Computed values

| Formula | Space group | System | measured | Method | Remark | Work function [eV] |
|---|---|---|---|---|---|---|
| Sb2Te3 (antimony tritelluride) | Immm, no. 71 | (100)-oriented surface, 8.6 Å film | Sb2Te3 (R-3m): work function = 4.45 eV (bulk material value) | r²SCAN | doubtful: the cells may differ in a second way, such as a distortion that only some of them made, so their differences needn't come from the stated change | 4.50 |
| S4 Sn1 Zr1 | P2/m, no. 10 | free-standing 2D crystal, 2 layers | - | LDA | doubtful | 6.52 |
| Cu2 La1 Si2(100) | I4/mmm, no. 139 | 6.2 Å film | - | rSCAN | - | 3.99 |
| C (carbon) | - | point defect P_C in a sheet, 2.08% P | - | r²SCAN | doubtful | 4.28 |
| Pd1 Pt4(100) | C2/m, no. 12 | 8.0 Å film | - | PW91 | - | 5.42 |
| fcc titanium(110) | - | 5.7 Å film | Ti (P63/mmc): work function = 4.3 eV (typical literature value) | r²SCAN | - | 3.28 |
| Ir3 Li1(100) | Imm2, no. 44 | 8.0 Å film | - | optB88-vdW | - | 4.21 |
| delta-tungsten mononitride(11-20) | P-6m2, no. 187 | 8.6 Å film | WN (phase not stated): work function = 5 eV (capacitor top electrode material) | PBE | - | 4.49 |
| As1 Br1 Zn2 | - | point defect S_As in a sheet, 1 in 9 | - | PBE | doubtful | 3.36 |
| NbN (niobium mononitride) | I41md, no. 109 | (110)-oriented surface, 4.1 Å film | NbN (phase not stated): work function = 3.92 eV | PBE | - | 2.42 |
| mitrofanovite Pt3Te4(10-11) | - | 6.9 Å film | - | PBEsol | - | 4.74 |
| Al1 Cu1 Ni1(110) | I4mm, no. 107 | 12.3 Å film | - | PBEsol | - | 4.85 |